Computed values

| Formula | Symmetry | Case | Functional | Result |
|---|---|---|---|---|
| Zr2VAl3 | R-3m | Si substituting for Al, 1 in 12 | HSE | DOS near E_F (about ±0.4 eV) 0.572 states/eV per atom |
| MoSi10Ta2W2 | Fmm2, orthorhombic | - | WC | DOS near E_F (about ±0.4 eV) 0.219 states/eV per atom |
| Zn2In3 | P63/mmc | - | HSE | DOS near E_F (about ±0.4 eV) 0.338 states/eV per atom |
| CuN2Zr4 | P21/m, monoclinic | - | SOGGA | DOS near E_F (about ±0.4 eV) 0.521 states/eV per atom |
| ZrCo2BSi | I4mm | Zn substituting for Co, 1 in 10 | HSE | DOS near E_F (about ±0.4 eV) 0.299 states/eV per atom |
| AsIrLaPRu | C2221, orthorhombic | - | OFR2 | DOS near E_F (about ±0.4 eV) 0.505 states/eV per atom |
| MgRh2Si | Fm-3m | - | DFT-LDA | DOS near E_F (about ±0.4 eV) 0.383 states/eV per atom |
| TiTaFeCo | F-43m | - | GGA-PBEsol | DOS near E_F (about ±0.4 eV) 0.942 states/eV per atom; near-E_F spin polarization 27.09 %; maximum site-projected spin moment 1.032 Bohr magnetons |
| AlGaNbTi | Pmmm, orthorhombic | Ti-site Mn (Mn_Ti), 1/8 substitution | GGA-PBEsol | DOS near E_F (about ±0.4 eV) 0.589 states/eV per atom; near-E_F spin polarization 4.15 %; total magnetic moment per cell 2.305 Bohr magnetons; maximum site-projected spin moment 2.736 Bohr magnetons |
| BaCo2Ga9 | P6/mmm, hexagonal | neutral H at an interstitial site (H_i), 24-atom simulation cell | vdW-DF-cx | DOS near E_F (about ±0.4 eV) 0.224 states/eV per atom |
| Ba5LiNb4O15 | R-3m, rhombohedral | neutral O-site vacancy (V_O) (site 1 of 3), 25-atom simulation cell | r2SCAN+rVV10 | DOS near E_F (about ±0.4 eV) 0.281 states/eV per atom |
| L12 Mn3Pt | - | Pt-site Sn (Sn_Pt), 12.5% Sn doping | r²SCAN | DOS near E_F (about ±0.4 eV) 0.573 states/eV per atom; near-E_F spin polarization -45.00 %; total magnetic moment per cell 96.68 Bohr magnetons; maximum site-projected spin moment 4.007 Bohr magnetons |